compound; space group; method; mean density of states in a window of roughly ±0.2 eV centred on EF [states/eV per atom]; G_VRH [GPa]; VRH Young's modulus [GPa]; elastic tensor component C11 [GPa]; elastic tensor component C12 [GPa]; elastic tensor component C44 [GPa]
Hf3Sn; Pm-3n; r2SCAN; 1.144; 42.71; 114.4; 232.9; 60.87; 25.63